C adatom layer on the (110) face of tungsten, A = 1.14 nm²; rev-vdW-DF2 (remark: lies above a mixture of thinner and denser layers in rev-vdW-DF2); mean formation energy per adsorbate (5.3 per nm², against CH4(g) and H2(g)): 0.81 eV
beta-Si3N4 [P6_3/m, hexagonal], P substituting for N (P_{N}), 6h N site, charge +1, 1 unpaired electron, no free-carrier scattering, averaged over directions; r²SCAN + T-matrix and Boltzmann transport (remark: this method missed its lab check on dopants that give free carriers; the defect's scattering is probably a little low; leaves out scattering by the defect's spin or reorientation; this method makes the pure crystal's conductivity far too high; a defect's relative effect may be much too large); threshold defect concentration (lowering the lattice thermal conductivity at 300 K by 10%): 3.4e+18 cm⁻³; threshold defect concentration (lowering the lattice thermal conductivity at 300 K by 50%): 5e+19 cm⁻³